Calculated properties

Formula; Symmetry; Theory; Result
Fe2VS4; P-1; DFT (r2SCAN); "mean net atomic charge of Fe from Bader analysis 1.20 e; mean net atomic charge of V from Bader analysis 1.48 e; mean net atomic charge of S from Bader analysis -0.97 e"
ZnAuPd6; P4/mmm; DFT (r2SCAN); "mean net atomic charge of Pd from Bader analysis -0.07 e; mean net atomic charge of Au from Bader analysis -0.16 e; mean net atomic charge of Zn from Bader analysis 0.59 e"
GaFe2; Pnma; DFT (r2SCAN); "mean net atomic charge of Fe from Bader analysis 0.05 e; mean net atomic charge of Ga from Bader analysis -0.10 e"
Sn2RhMgLa; P4/nmm; DFT (r2SCAN); "mean net atomic charge of La from Bader analysis 1.55 e; mean net atomic charge of Mg from Bader analysis 1.43 e; mean net atomic charge of Rh from Bader analysis -1.15 e; mean net atomic charge of Sn from Bader analysis -0.91 e"
La5YMg2; I4/mmm; DFT (r2SCAN); "mean net atomic charge of La from Bader analysis 0.22 e; mean net atomic charge of Y from Bader analysis -0.06 e; mean net atomic charge of Mg from Bader analysis -0.53 e"
C12H30IKN6O6; R-3; r2SCAN+rVV10; "mean net atomic charge of K from Bader analysis 0.89 e; mean net atomic charge of C from Bader analysis 0.45 e; mean net atomic charge of O from Bader analysis -1.22 e; mean net atomic charge of N from Bader analysis -1.12 e; mean net atomic charge of H from Bader analysis 0.28 e; mean net atomic charge of I from Bader analysis -0.74 e"
Rh9FeCr2; P4/mmm; DFT (r2SCAN); "mean net atomic charge of Cr from Bader analysis 1.03 e; mean net atomic charge of Fe from Bader analysis 0.77 e; mean net atomic charge of Rh from Bader analysis -0.31 e"
Mg5Ga4Ge; P4/mmm; DFT (r2SCAN); "mean net atomic charge of Mg from Bader analysis 1.53 e; mean net atomic charge of Ga from Bader analysis -1.53 e; mean net atomic charge of Ge from Bader analysis -1.56 e"
V2MgK3F9; P-3m1; r2SCAN+U; "mean net atomic charge of K from Bader analysis 0.89 e; mean net atomic charge of Mg from Bader analysis 1.79 e; mean net atomic charge of V from Bader analysis 1.61 e; mean net atomic charge of F from Bader analysis -0.86 e"
USc3Ba4O12; Im-3m; DFT (r2SCAN); "mean net atomic charge of Ba from Bader analysis 1.59 e; mean net atomic charge of Sc from Bader analysis 2.09 e; mean net atomic charge of U from Bader analysis 2.91 e; mean net atomic charge of O from Bader analysis -1.29 e"
ZrNi2Zn; P63/mmc; DFT (r2SCAN); "mean net atomic charge of Zr from Bader analysis 1.62 e; mean net atomic charge of Ni from Bader analysis -0.80 e; mean net atomic charge of Zn from Bader analysis -0.03 e"
KTlWF6; P-31c; r2SCAN+U; "mean net atomic charge of K from Bader analysis 0.91 e; mean net atomic charge of Tl from Bader analysis 0.92 e; mean net atomic charge of W from Bader analysis 2.73 e; mean net atomic charge of F from Bader analysis -0.76 e"
Ga6IrSc2; Cmmm; DFT (r2SCAN); "mean net atomic charge of Sc from Bader analysis 1.47 e; mean net atomic charge of Ir from Bader analysis -1.51 e; mean net atomic charge of Ga from Bader analysis -0.24 e"
Ni9CrTi2; P4/mmm; DFT (r2SCAN); "mean net atomic charge of Ti from Bader analysis 1.45 e; mean net atomic charge of Cr from Bader analysis 0.85 e; mean net atomic charge of Ni from Bader analysis -0.42 e"
C13H4BF10NO2S; P-1; r2SCAN+rVV10; "mean net atomic charge of C from Bader analysis 0.39 e; mean net atomic charge of H from Bader analysis 0.21 e; mean net atomic charge of B from Bader analysis 2.16 e; mean net atomic charge of O from Bader analysis -1.38 e; mean net atomic charge of N from Bader analysis -1.74 e; mean net atomic charge of S from Bader analysis 3.13 e"
Zn2Nb4C; Fd-3m; DFT (r2SCAN); "mean net atomic charge of Nb from Bader analysis 0.86 e; mean net atomic charge of Zn from Bader analysis -0.76 e; mean net atomic charge of C from Bader analysis -1.92 e"
Rb6H2ICl3; C2/m; r2SCAN+rVV10; "mean net atomic charge of Rb from Bader analysis 0.82 e; mean net atomic charge of H from Bader analysis -0.79 e; mean net atomic charge of I from Bader analysis -0.79 e; mean net atomic charge of Cl from Bader analysis -0.86 e"
HgMgSe2; C2/m; r2SCAN+rVV10; "mean net atomic charge of Mg from Bader analysis 1.67 e; mean net atomic charge of Hg from Bader analysis 0.43 e; mean net atomic charge of Se from Bader analysis -1.05 e"
Ca2IrPdSn4; Amm2; DFT (r2SCAN); "mean net atomic charge of Ca from Bader analysis 1.38 e; mean net atomic charge of Ir from Bader analysis -1.53 e; mean net atomic charge of Pd from Bader analysis -1.08 e; mean net atomic charge of Sn from Bader analysis -0.04 e"
InIrMg2Ba; P4/mmm; DFT (r2SCAN); "mean net atomic charge of Ba from Bader analysis 1.11 e; mean net atomic charge of Mg from Bader analysis 1.31 e; mean net atomic charge of Ir from Bader analysis -3.57 e; mean net atomic charge of In from Bader analysis -0.15 e"
CuMg14ZnO16; Pmmm; r2SCAN+U; "mean net atomic charge of Cu from Bader analysis 1.15 e; mean net atomic charge of Mg from Bader analysis 1.74 e; mean net atomic charge of Zn from Bader analysis 1.30 e; mean net atomic charge of O from Bader analysis -1.68 e"
InAg5; Amm2; DFT (r2SCAN); "mean net atomic charge of Ag from Bader analysis -0.07 e; mean net atomic charge of In from Bader analysis 0.35 e"
Sr2O2H2IBr; Cm; DFT (r2SCAN); "mean net atomic charge of Sr from Bader analysis 1.62 e; mean net atomic charge of O from Bader analysis -1.37 e; mean net atomic charge of H from Bader analysis 0.55 e; mean net atomic charge of I from Bader analysis -0.78 e; mean net atomic charge of Br from Bader analysis -0.83 e"
Ag6Ga3Al2; R-3m; DFT (r2SCAN); "mean net atomic charge of Ag from Bader analysis -0.33 e; mean net atomic charge of Ga from Bader analysis 0.12 e; mean net atomic charge of Al from Bader analysis 0.79 e"